{"formula": "rhombohedral GaZn3B6PO12", "sg": "R3m", "xc": "r²SCAN", "Zn-site Vzz [×10²¹ V/m²]": -7.14, "EFG asymmetry parameter η at the Zn site": 0.06, "Zn quadrupolar coupling magnitude [MHz]": 21.1, "max. NQR freq. (Zn) [MHz]": 6.31, "Ga-site Vzz [×10²¹ V/m²]": -10.8, "EFG asymmetry parameter η at the Ga site": 0.00}
{"formula": "La3CoTe", "sg": "Pnma", "xc": "r²SCAN+rVV10", "Co-site Vzz [×10²¹ V/m²]": 16.3, "EFG asymmetry parameter η at the Co site": 0.30, "Co quadrupolar coupling magnitude [MHz]": 166, "max. NQR freq. (Co) [MHz]": 35.2, "Te-site Vzz [×10²¹ V/m²]": 4.51, "EFG asymmetry parameter η at the Te site": 0.24}
{"formula": "hexagonal ZnSc6As2", "sg": "P-62m", "xc": "r²SCAN", "Zn-site Vzz [×10²¹ V/m²]": -1.62, "EFG asymmetry parameter η at the Zn site": 0.00, "Zn quadrupolar coupling magnitude [MHz]": 4.78, "max. NQR freq. (Zn) [MHz]": 1.43, "As-site Vzz [×10²¹ V/m²]": 1.44, "EFG asymmetry parameter η at the As site": 0.00}
{"formula": "tetragonal CuPtNi", "sg": "I4mm", "xc": "r²SCAN", "Ni-site Vzz [×10²¹ V/m²]": 2.82, "EFG asymmetry parameter η at the Ni site": 0.00, "Ni quadrupolar coupling magnitude [MHz]": 11.1, "max. NQR freq. (Ni) [MHz]": 5.53, "Cu-site Vzz [×10²¹ V/m²]": -0.23, "EFG asymmetry parameter η at the Cu site": 0.00}
{"formula": "orthorhombic GaLaSr2Se5", "sg": "Cmc21", "xc": "r²SCAN+rVV10", "La-site Vzz [×10²¹ V/m²]": 1.14, "EFG asymmetry parameter η at the La site": 0.25, "La quadrupolar coupling magnitude [MHz]": 5.68, "max. NQR freq. (La) [MHz]": 1.21, "Ga-site Vzz [×10²¹ V/m²]": -4.54, "EFG asymmetry parameter η at the Ga site": 0.26}
{"formula": "rhombohedral CdAt2", "sg": "R-3m", "xc": "r²SCAN+rVV10", "Cd-site Vzz [×10²¹ V/m²]": -0.20, "EFG asymmetry parameter η at the Cd site": 0.00, "At-site Vzz [×10²¹ V/m²]": -7.28, "EFG asymmetry parameter η at the At site": 0.00}
{"formula": "rhombohedral TiSbP3O12", "sg": "R3c", "xc": "r²SCAN", "Ti-site Vzz [×10²¹ V/m²]": 0.82, "EFG asymmetry parameter η at the Ti site": 0.00, "Ti quadrupolar coupling magnitude [MHz]": 4.90, "max. NQR freq. (Ti) [MHz]": 1.05, "Sb-site Vzz [×10²¹ V/m²]": 0.78, "EFG asymmetry parameter η at the Sb site": 0.00}
{"formula": "monoclinic KMg6P7O24", "sg": "P21/m", "xc": "r²SCAN", "K-site Vzz [×10²¹ V/m²]": -1.62, "EFG asymmetry parameter η at the K site": 0.20, "K quadrupolar coupling magnitude [MHz]": 2.35, "max. NQR freq. (K) [MHz]": 1.19}
{"formula": "SrUO2(TeO3)2", "sg": "C2/m", "xc": "r²SCAN+rVV10", "Sr-site Vzz [×10²¹ V/m²]": 9.60, "EFG asymmetry parameter η at the Sr site": 0.77, "Sr quadrupolar coupling magnitude [MHz]": 70.8, "max. NQR freq. (Sr) [MHz]": 11.2, "U-site Vzz [×10²¹ V/m²]": 90.8, "EFG asymmetry parameter η at the U site": 0.13}
{"formula": "SrCa2Ag", "sg": "P4mm", "xc": "r²SCAN", "Sr-site Vzz [×10²¹ V/m²]": -1.51, "EFG asymmetry parameter η at the Sr site": 0.00, "Sr quadrupolar coupling magnitude [MHz]": 11.1, "max. NQR freq. (Sr) [MHz]": 1.85, "Ag-site Vzz [×10²¹ V/m²]": -0.39, "EFG asymmetry parameter η at the Ag site": 0.00}
{"formula": "cubic Cs3N4H12F3", "sg": "I-43d", "xc": "r²SCAN", "F-site Vzz [×10²¹ V/m²]": 0.68, "EFG asymmetry parameter η at the F site": 0.00}
{"formula": "tetragonal LuBa2S3Br", "sg": "P4/nmm", "xc": "r²SCAN+rVV10", "Lu-site Vzz [×10²¹ V/m²]": 17.9, "EFG asymmetry parameter η at the Lu site": 0.00, "Lu quadrupolar coupling magnitude [MHz]": 1511, "max. NQR freq. (Lu) [MHz]": 324, "Br-site Vzz [×10²¹ V/m²]": 1.28, "EFG asymmetry parameter η at the Br site": 0.00}
{"formula": "tetragonal WFeO4Cl", "sg": "P4/nmm", "xc": "r²SCAN+U+rVV10", "Fe-site Vzz [×10²¹ V/m²]": 7.30, "EFG asymmetry parameter η at the Fe site": 0.00, "W-site Vzz [×10²¹ V/m²]": 2.03, "EFG asymmetry parameter η at the W site": 0.13, "O-site Vzz [×10²¹ V/m²]": 4.22, "EFG asymmetry parameter η at the O site": 0.26}
{"formula": "tetragonal CoHfBN", "sg": "P4/nmm", "xc": "r²SCAN", "N-site Vzz [×10²¹ V/m²]": -1.01, "EFG asymmetry parameter η at the N site": 0.00, "N quadrupolar coupling magnitude [MHz]": 0.498, "max. NQR freq. (N) [MHz]": 0.374}
{"formula": "rhombohedral PdIr2RhLa6", "sg": "R3", "xc": "r²SCAN", "Rh-site Vzz [×10²¹ V/m²]": -4.91, "EFG asymmetry parameter η at the Rh site": 0.00, "Pd-site Vzz [×10²¹ V/m²]": -5.95, "EFG asymmetry parameter η at the Pd site": 0.00, "Pd quadrupolar coupling magnitude [MHz]": 95.0, "max. NQR freq. (Pd) [MHz]": 28.5}
{"formula": "rhombohedral Rb3B12H12At", "sg": "R-3m", "xc": "r²SCAN", "Rb-site Vzz [×10²¹ V/m²]": -3.57, "EFG asymmetry parameter η at the Rb site": 0.33, "Rb quadrupolar coupling magnitude [MHz]": 11.5, "max. NQR freq. (Rb) [MHz]": 5.87, "At-site Vzz [×10²¹ V/m²]": -7.16, "EFG asymmetry parameter η at the At site": 0.00}
{"formula": "tetragonal AgNiCaGe2", "sg": "I-4m2", "xc": "r²SCAN", "Ca-site Vzz [×10²¹ V/m²]": 0.02, "Ni-site Vzz [×10²¹ V/m²]": 0.31, "EFG asymmetry parameter η at the Ni site": 0.00, "Ni quadrupolar coupling magnitude [MHz]": 1.22, "max. NQR freq. (Ni) [MHz]": 0.611, "Ag-site Vzz [×10²¹ V/m²]": 2.19}
{"formula": "monoclinic CrTlP2Se7", "sg": "C2", "xc": "r²SCAN+rVV10", "P-site Vzz [×10²¹ V/m²]": 2.56, "EFG asymmetry parameter η at the P site": 0.18}
{"formula": "tetragonal Au3CoSc4", "sg": "P4/mmm", "xc": "r²SCAN", "Co-site Vzz [×10²¹ V/m²]": 1.43, "EFG asymmetry parameter η at the Co site": 0.00, "Co quadrupolar coupling magnitude [MHz]": 14.5, "max. NQR freq. (Co) [MHz]": 3.11}
{"formula": "monoclinic NbAlCa2O6", "sg": "C2/m", "xc": "r²SCAN", "Ca-site Vzz [×10²¹ V/m²]": -2.16, "EFG asymmetry parameter η at the Ca site": 0.42, "Ca quadrupolar coupling magnitude [MHz]": 2.13, "max. NQR freq. (Ca) [MHz]": 0.449, "Al-site Vzz [×10²¹ V/m²]": -0.21, "EFG asymmetry parameter η at the Al site": 0.72}
{"formula": "triclinic C18H14BrNO2S", "sg": "P-1", "xc": "r²SCAN+rVV10", "N-site Vzz [×10²¹ V/m²]": -7.28, "EFG asymmetry parameter η at the N site": 0.63, "N quadrupolar coupling magnitude [MHz]": 3.60, "max. NQR freq. (N) [MHz]": 3.27, "S-site Vzz [×10²¹ V/m²]": 19.6, "EFG asymmetry parameter η at the S site": 0.44}
{"formula": "Mn2(SO4)3", "sg": "C2/c", "xc": "r²SCAN+U", "Mn-site Vzz [×10²¹ V/m²]": 1.41, "EFG asymmetry parameter η at the Mn site": 0.87, "Mn quadrupolar coupling magnitude [MHz]": 11.3, "max. NQR freq. (Mn) [MHz]": 3.04}
{"formula": "monoclinic Cs5H2F3", "sg": "C2/m", "xc": "r²SCAN+rVV10", "H-site Vzz [×10²¹ V/m²]": 0.00}
{"formula": "trigonal SnMnCaBr6", "sg": "P-31c", "xc": "r²SCAN+U+rVV10", "Ca-site Vzz [×10²¹ V/m²]": 0.52, "EFG asymmetry parameter η at the Ca site": 0.00, "Ca quadrupolar coupling magnitude [MHz]": 0.513, "max. NQR freq. (Ca) [MHz]": 0.110, "Mn-site Vzz [×10²¹ V/m²]": -0.091, "EFG asymmetry parameter η at the Mn site": 0.00}
{"formula": "Nb2FeP", "sg": "P21/m", "xc": "r²SCAN", "Fe-site Vzz [×10²¹ V/m²]": -0.75, "EFG asymmetry parameter η at the Fe site": 1, "P-site Vzz [×10²¹ V/m²]": -1.01, "EFG asymmetry parameter η at the P site": 0.38}
{"formula": "monoclinic ThSrI6", "sg": "C2/c", "xc": "r²SCAN+rVV10", "Sr-site Vzz [×10²¹ V/m²]": 1.12, "EFG asymmetry parameter η at the Sr site": 0.45, "Sr quadrupolar coupling magnitude [MHz]": 8.25, "max. NQR freq. (Sr) [MHz]": 1.35, "Th-site Vzz [×10²¹ V/m²]": 1.28, "EFG asymmetry parameter η at the Th site": 0.49}
{"formula": "orthorhombic CuRu5Nb6", "sg": "Immm", "xc": "r²SCAN", "Cu-site Vzz [×10²¹ V/m²]": 1.73, "EFG asymmetry parameter η at the Cu site": 0.14, "Cu quadrupolar coupling magnitude [MHz]": 9.19, "max. NQR freq. (Cu) [MHz]": 4.61}
{"formula": "monoclinic InCuAgF6", "sg": "C2/c", "xc": "r²SCAN+U", "Ag-site Vzz [×10²¹ V/m²]": 3.42, "EFG asymmetry parameter η at the Ag site": 0.18, "Cu-site Vzz [×10²¹ V/m²]": 29.0, "EFG asymmetry parameter η at the Cu site": 0.05, "Cu quadrupolar coupling magnitude [MHz]": 154, "max. NQR freq. (Cu) [MHz]": 77.3}
{"formula": "monoclinic ZrY2K2Se6", "sg": "C2/m", "xc": "r²SCAN+rVV10", "K-site Vzz [×10²¹ V/m²]": -1.43, "EFG asymmetry parameter η at the K site": 0.13, "K quadrupolar coupling magnitude [MHz]": 2.08, "max. NQR freq. (K) [MHz]": 1.04, "Y-site Vzz [×10²¹ V/m²]": 0.85, "EFG asymmetry parameter η at the Y site": 0.26}
{"formula": "rhombohedral CsPCl6", "sg": "R-3m", "xc": "r²SCAN+rVV10", "Cl-site Vzz [×10²¹ V/m²]": 30.3, "EFG asymmetry parameter η at the Cl site": 0.05, "Cl quadrupolar coupling magnitude [MHz]": 59.9, "max. NQR freq. (Cl) [MHz]": 30.0}
{"formula": "orthorhombic RhPrGe", "sg": "Pnma", "xc": "r²SCAN", "Rh-site Vzz [×10²¹ V/m²]": 7.36, "EFG asymmetry parameter η at the Rh site": 0.25, "Ge-site Vzz [×10²¹ V/m²]": 4.29, "EFG asymmetry parameter η at the Ge site": 0.15, "Ge quadrupolar coupling magnitude [MHz]": 20.3, "max. NQR freq. (Ge) [MHz]": 3.38}
{"formula": "tetragonal InCa2SbN", "sg": "P4/mmm", "xc": "r²SCAN", "Ca-site Vzz [×10²¹ V/m²]": -7.53, "EFG asymmetry parameter η at the Ca site": 0.02, "Ca quadrupolar coupling magnitude [MHz]": 7.43, "max. NQR freq. (Ca) [MHz]": 1.59, "In-site Vzz [×10²¹ V/m²]": -16.4, "EFG asymmetry parameter η at the In site": 0.00}